Computed values

The (110) surface of PbCuAsS3 (Pmn21) was studied in band alignment (HSE06, as a correction to r²SCAN+rVV10), where its lower of the HSE06 electron and hole injection barriers from CdTe equals -0.07 eV, its E_CBM − E_CBM(CdTe) for the most stable facet in HSE06 equals 0.20 eV and its VBO for holes coming from CdTe (HSE06, most stable face) equals -0.07 eV.